When the HfN electrode on a bilayer dielectric of 2.1-nm-thick HfO2 and 0.5-nm-thick SiO2 with 3 nitrogen atom(s) in the oxygen plane is calculated with PBE, the threshold gate voltage is -0.406 V, the log₁₀(J_gate) is -0.995 A/cm², the effective work function (EWF) is 3.79 eV and the interfacial separation energy is 7.95 J/m².